Computed values

r2SCAN meta-GGA predicts that orthorhombic tungsten monoboride in No. 62 has a net magnetization of 0.00 Bohr magnetons per atom.